Crystal & Case & Functional & Remark & Quadrupole coupling C_Q of ¹¹⁵In [MHz] & Field-gradient asymmetry η \\
\hline
amorphous form of InGaZnO4 & In atom (bonded to 6 O at 2.16 to 2.23 Å), defect-free quenched configuration #2 & r²SCAN & such values missed their lab check, which had only other elements; a learned potential made the glass; the sign means little, as η is near 1 & 73 & 0.93 \\